DFT results

formula  symmetry  case  theory  remark  result
zinc-blende SiGe  F-43m  vacancy of Si, an ordered alloy, net spin 2 μB at charge -2 and 1 μB at charge -3  r2SCAN meta-GGA  the spin is unsure; one charge would lose its carrier to a band; the carrier changes its orbital on the way; such barriers missed their lab check, and real ones can be far lower  Marcus capture barrier (electron capture at charge -2) 0.12 eV; Marcus capture barrier (hole capture at charge -3) 2.25 eV
β-silicon nitride  -  Fe at an interstitial site (Feᵢ), total magnetic moment 2 μB for q = 0 and 3 μB for q = -1, metastable configuration at q = -1  HISS  the carrier changes its orbital on the way; such barriers missed their lab check, and real ones can be far lower  Marcus capture barrier (electron capture at charge 0) 0.10 eV